Computed values

DFT-PBE run on tetragonal SrCaAl2O6 (P4/mmm, #123), -1.5% strain applied along the [001] axis finished: lattice constant a = 5.391 Å, lattice constant c = 3.733 Å, density = 4.250 g/cm³, mean distance to the nearest neighbour = 2.043 Å, shortest distance from O to its first shell of neighbours = 1.866 Å, longest distance from O to its first shell of neighbours = 1.906 Å
DFT-PBEsol run on La2Ru3Fe3Si4 (P2/m), -1.5% uniaxial strain along [010] finished: lattice constant a = 5.322 Å, lattice constant b = 7.103 Å, lattice constant c = 5.461 Å, density = 7.790 g/cm³, mean distance to the nearest neighbour = 2.472 Å, shortest distance from La to its first shell of neighbours = 3.147 Å
DFT-PBEsol run on NaLiS2 (P63/mmc), +3% biaxial strain in the (0001) plane finished: lattice constant a = 4.257 Å, lattice constant c = 10.18 Å, density = 1.955 g/cm³, mean distance to the nearest neighbour = 2.452 Å, shortest distance from Li to its first shell of neighbours = 2.679 Å, longest distance from Li to its first shell of neighbours = 2.679 Å
DFT-PBE run on tetragonal Ni9Al3C (P4/mmm, #123), under biaxial strain of +1.2% in the (001) plane finished: lattice constant a = 3.753 Å, lattice constant c = 10.38 Å, density = 7.058 g/cm³, mean distance to the nearest neighbour = 2.241 Å, shortest distance from Ni to its first shell of neighbours = 1.844 Å, longest distance from Ni to its first shell of neighbours = 2.653 Å
rev-vdW-DF2 run on monoclinic WMoSe2Te2 (Pm, #6), -2% strain applied along the [100] axis finished: lattice constant a = 5.957 Å, lattice constant b = 3.414 Å, lattice constant c = 13.71 Å, density = 8.252 g/cm³, mean distance to the nearest neighbour = 2.639 Å, shortest distance from Se to its first shell of neighbours = 2.538 Å
DFT-PBEsol run on rhombohedral CaCo4O8 (R-3m, #166) finished: lattice constant a = 5.580 Å, lattice constant c = 16.19 Å, density = 4.607 g/cm³, mean distance to the nearest neighbour = 1.907 Å, shortest distance from O to its first shell of neighbours = 1.856 Å, longest distance from O to its first shell of neighbours = 1.881 Å
DFT-PBE run on Ta2O5 (Pmm2), -1% biaxial strain in the (001) plane finished: lattice constant a = 3.827 Å, lattice constant b = 7.342 Å, lattice constant c = 6.272 Å, density = 8.326 g/cm³, mean distance to the nearest neighbour = 1.938 Å, shortest distance from O to its first shell of neighbours = 1.925 Å [observed: unstrained Ta2O5 (phase not stated): density 8.2 g/cm³ (given as specific gravity)]
DFT-PBEsol run on trigonal CuIn2 (P-3m1, #164), at 1 GPa finished: lattice constant a = 3.299 Å, lattice constant c = 6.283 Å, density = 8.222 g/cm³, mean distance to the nearest neighbour = 2.680 Å, shortest distance from In to its first shell of neighbours = 2.680 Å, longest distance from In to its first shell of neighbours = 2.680 Å